First-principles data

According to RPBE against the same mixture, PrCo2As2 [I4/mmm] (compare: mixture) has a ΔE$_{RPBE}$ vs. competing-phase mixture of 5 meV per atom.
According to RPBE against the same mixture relaxed again, Y$_{2}$PtAs$_{2}$ [P6$_{3}$mc, #186] (compare: mixture) has a ΔE$_{RPBE}$ vs. competing-phase mixture of 29 meV per atom.
According to RPBE against the same mixture relaxed again, Sc$_{6}$Co$_{8}$Ir$_{8}$Si$_{7}$ [Fm$\bar{3}$m, #225] (compare: mixture) has a ΔE$_{RPBE}$ vs. competing-phase mixture of 53 meV per atom.
At the RPBE against the same mixture relaxed again level, Mg$_{2}$VO$_{4}$ [Cm, #8] (compare: mixture) shows a ΔE$_{RPBE}$ vs. competing-phase mixture of 155 meV per atom.
At the RPBE against the same mixture relaxed again level, Cs$_{2}$KLi$_{2}$I$_{5}$ [Pnma, #62] (compare: mixture) shows a ΔE$_{RPBE}$ vs. competing-phase mixture of 18 meV per atom.
According to RPBE against the same mixture relaxed again, Zr$_{4}$IrSi$_{4}$ [C2/m, #12] (compare: mixture) has a ΔE$_{RPBE}$ vs. competing-phase mixture of 2 meV per atom.
At the RPBE against the same mixture level, ScNi$_{4}$Be$_{8}$ [I4/mmm, #139] (compare: mixture) shows a ΔE$_{RPBE}$ vs. competing-phase mixture of 31 meV per atom.
At the RPBE against the same mixture relaxed again level, FeCoAu$_{2}$ [P4/mmm, #123] (compare: mixture) shows a ΔE$_{RPBE}$ vs. competing-phase mixture of 218 meV per atom.